Computed values

## Cd$_2$RbCsSbAs in P1
HSE06 results
lattice parameter a: 9.583 angstrom
lattice parameter b: 9.583 angstrom
unit-cell edge length c: 10.04 angstrom
density: 5.242 g/cm3
mean nearest-neighbour distance: 3.111 angstrom
Rb–neighbour distance averaged over the 8 closest atoms: 3.680 angstrom

## Cd$_2$GeAs$_4$ in Pnma, mercury dopant on a cadmium site, substituted fraction x = 1/8
r2SCAN results
lattice parameter a: 7.297 angstrom
lattice parameter b: 7.469 angstrom
unit-cell edge length c: 12.75 angstrom
mean dopant–neighbour distance over the 4 closest atoms: 2.719 angstrom
change in average atomic volume: 0.083 %

## ReMo$_3$S$_6$Se$_2$ in Imm2, vanadium dopant on a molybdenum site (next to 6 S), substituted fraction x = 1/6
r²SCAN+D3(BJ) results
lattice parameter a: 3.210 angstrom
lattice parameter b: 25.00 angstrom
unit-cell edge length c: 5.524 angstrom
mean dopant–neighbour distance over the 6 closest atoms: 2.359 angstrom
change in average atomic volume: -0.646 %

## Co$_3$Ru$_3$Ta$_2$ in P4mm, platinum dopant on a cobalt site (next to 4 Co, 4 Ru and 4 Ta), substituted fraction x = 1/12
r2SCAN results
lattice parameter a: 3.770 angstrom
unit-cell edge length c: 7.490 angstrom
mean dopant–neighbour distance over the 12 closest atoms: 2.685 angstrom
change in average atomic volume: 1.179 %

## Cu$_2$AgPd$_3$ in P4/mmm
r2SCAN results
lattice parameter a: 2.964 angstrom
unit-cell edge length c: 9.696 angstrom

## Sn$_2$MnBa$_3$O$_9$ in P$\bar{3}$m1
PBEsol results
lattice parameter a: 5.708 angstrom
unit-cell edge length c: 6.990 angstrom

## Sb$_2$AsS$_2$ in C2/m, aluminum dopant on an arsenic site, substituted fraction x = 1/6
r²SCAN+D3(BJ) results
lattice parameter a: 10.99 angstrom
lattice parameter b: 3.987 angstrom
unit-cell edge length c: 12.29 angstrom
mean dopant–neighbour distance over the 3 closest atoms: 2.514 angstrom
change in average atomic volume: -0.634 %

## stannite-type silver zinc tin sulfide
PBEsol results
lattice parameter a: 5.473 angstrom
unit-cell edge length c: 11.88 angstrom
density: 4.927 g/cm3
mean nearest-neighbour distance: 2.392 angstrom
Ag–neighbour distance averaged over the 4 closest atoms: 2.494 angstrom
lab value: a = 5.786, c = 10.829 Å (pirquitasite, stannite type); Ag2ZnSnS4 (pirquitasite, I-4): density 4.822 g/cm³ (X-ray density, natural mineral)

## V$_3$BaO$_8$ in P2$_1$/m, fluorine dopant on an oxygen site (site 3 of 6), substituted fraction x = 1/32
r2SCAN results
lattice parameter a: 7.421 angstrom
lattice parameter b: 5.532 angstrom
unit-cell edge length c: 8.207 angstrom
mean dopant–neighbour distance over the 2 closest atoms: 1.901 angstrom
change in average atomic volume: 0.004 %

## Pt$_3$Yb in Pm$\bar{3}$m, iridium dopant on a platinum site, substituted fraction x = 1/24
PBEsol results
lattice parameter a: 4.036 angstrom
mean dopant–neighbour distance over the 12 closest atoms: 2.840 angstrom
change in average atomic volume: -0.248 %

## GaSF in P3m1
HSE06+D3 results
lattice parameter a: 3.643 angstrom
unit-cell edge length c: 5.093 angstrom
density: 3.427 g/cm3
mean nearest-neighbour distance: 1.937 angstrom
mean nearest-neighbour distance of Ga: 1.759 angstrom

## β-ditantalum nitride, fluorine dopant on a nitrogen site (site 1 of 2), substituted fraction x = 1/9
r2SCAN results
lattice parameter a: 5.304 angstrom
unit-cell edge length c: 4.978 angstrom
mean dopant–neighbour distance over the 6 closest atoms: 2.261 angstrom
change in average atomic volume: 1.473 %

## Mg4Ag3Ga in P4/mmm, Sn substituting for Mg (8-fold site), 1 in 16
r2SCAN results
lattice parameter a: 3.364 angstrom
unit-cell edge length c: 12.94 angstrom
mean dopant–neighbour distance over the 8 closest atoms: 2.966 angstrom
change in average atomic volume: 0.805 %

## potassium hydrogen sulfide (KHS) in Pmc2$_1$
PBEsol results
lattice parameter a: 8.449 angstrom
density: 1.302 g/cm3
mean nearest-neighbour distance: 1.954 angstrom
minimum distance between any two atoms: 1.356 angstrom
lab value: KHS (R-3m): density 1.69 g/cm³

## Ca2TiRh4As3 in P-4m2, Pb substituting for As (4-fold site), 1 in 9
r2SCAN results
lattice parameter a: 4.068 angstrom
unit-cell edge length c: 10.90 angstrom
mean dopant–neighbour distance over the 4 closest atoms: 2.702 angstrom
change in average atomic volume: 2.071 %

## Ni$_3$W in Pm$\bar{3}$n, platinum dopant on a nickel site, 16.7% Pt substitution
r2SCAN results
lattice parameter a: 4.642 angstrom
mean dopant–neighbour distance over the 14 closest atoms: 2.707 angstrom
change in average atomic volume: 6.250 %

## InIr$_2$Zr in I4/mmm, tin dopant on an indium site, substituted fraction x = 1/8
r2SCAN results
lattice parameter a: 4.314 angstrom
unit-cell edge length c: 7.346 angstrom
mean dopant–neighbour distance over the 12 closest atoms: 2.903 angstrom
change in average atomic volume: -0.002 %

## NbScMg$_2$O$_6$ in R3, ruthenium dopant on a niobium site, substituted fraction x = 1/4
r2SCAN results
lattice parameter a: 5.192 angstrom
unit-cell edge length c: 14.02 angstrom
mean dopant–neighbour distance over the 6 closest atoms: 1.969 angstrom
change in average atomic volume: -0.586 %

## Hg$_4$CdSe$_4$Te in I$\bar{4}$m2
r2SCAN results
lattice parameter a: 4.435 angstrom
unit-cell edge length c: 31.08 angstrom
density: 7.381 g/cm3
mean nearest-neighbour distance: 2.694 angstrom
Se–neighbour distance averaged over the 4 closest atoms: 2.682 angstrom

## Ga3Al2BAs6 in Cm
HSE06 results
lattice parameter a: 20.31 angstrom
lattice parameter b: 3.904 angstrom
unit-cell edge length c: 6.794 angstrom
density: 4.724 g/cm3
mean nearest-neighbour distance: 2.325 angstrom
conventional unit cell angle β: 109.3 degrees

## GeSi$_5$ in P2/c
HSE06 results
lattice parameter a: 5.476 angstrom
lattice parameter b: 5.476 angstrom
unit-cell edge length c: 8.656 angstrom
density: 2.874 g/cm3
mean nearest-neighbour distance: 2.363 angstrom
conventional unit cell angle β: 108.4 degrees

## Mo$_6$Nb in R$\bar{3}$
r2SCAN results
lattice parameter a: 11.86 angstrom
unit-cell edge length c: 2.746 angstrom
density: 9.958 g/cm3
mean nearest-neighbour distance: 2.721 angstrom
minimum distance between any two atoms: 2.716 angstrom

## Ga4NPAs2 in P-4m2, Ge substituting for As, 1 in 8
r2SCAN results
lattice parameter a: 3.758 angstrom
unit-cell edge length c: 10.67 angstrom
mean dopant–neighbour distance over the 4 closest atoms: 2.403 angstrom
change in average atomic volume: 0.102 %

## wurtzite-derived Zn$_2$PN$_3$, arsenic dopant on a nitrogen site (next to 1 P), substituted fraction x = 1/18
HSE06 results
lattice parameter a: 9.545 angstrom
lattice parameter b: 5.555 angstrom
unit-cell edge length c: 4.961 angstrom
mean distance between the dopant and the closest atom: 2.128 angstrom
change in average atomic volume: 4.597 %

## Sn$_2$As$_2$Se$_5$ in P$\bar{3}$m1, sulfur dopant on a selenium site (next to 3 As), substituted fraction x = 1/20
r²SCAN+rVV10 results
lattice parameter a: 3.954 angstrom
mean dopant–neighbour distance over the 3 closest atoms: 2.511 angstrom

## Rb$_2$PoBr$_6$ in Fm$\bar{3}$m, antimony dopant on a polonium site, substituted fraction x = 1/4
r2SCAN results
lattice parameter a: 10.93 angstrom
mean dopant–neighbour distance over the 6 closest atoms: 2.688 angstrom
change in average atomic volume: -1.017 %

## InBP$_2$ in P3m1
r2SCAN results
lattice parameter a: 3.647 angstrom
unit-cell edge length c: 12.63 angstrom

## MoReV$_2$S$_8$ in Pmm2
r²SCAN+rVV10 results
lattice parameter a: 3.143 angstrom
lattice parameter b: 12.16 angstrom
unit-cell edge length c: 5.462 angstrom

## anti-K2NiF4-type Bi$_2$Ca$_4$O, nitrogen dopant on an oxygen site, substituted fraction x = 1/5
r2SCAN results
lattice parameter a: 4.753 angstrom
unit-cell edge length c: 16.45 angstrom
mean dopant–neighbour distance over the 4 closest atoms: 2.365 angstrom
change in average atomic volume: 0.343 %

## Cu$_2$MgSiS$_3$Se in Cm, tellurium dopant on a sulfur site (site 2 of 2), substituted fraction x = 1/12
r2SCAN results
lattice parameter a: 7.792 angstrom
lattice parameter b: 7.790 angstrom
unit-cell edge length c: 6.495 angstrom
mean dopant–neighbour distance over the 4 closest atoms: 2.572 angstrom
change in average atomic volume: 2.604 %

## CaC2-type yttrium dicarbide, sulfur dopant on a carbon site, 6.25% S substitution
r2SCAN results
lattice parameter a: 3.689 angstrom
unit-cell edge length c: 6.291 angstrom
mean distance between the dopant and the closest atom: 1.711 angstrom
change in average atomic volume: 2.473 %

## CuNi$_4$Pt$_5$ in P4/mmm
r2SCAN results
lattice parameter a: 2.720 angstrom
unit-cell edge length c: 17.83 angstrom
density: 16.03 g/cm3
mean nearest-neighbour distance: 2.615 angstrom
minimum distance between any two atoms: 2.603 angstrom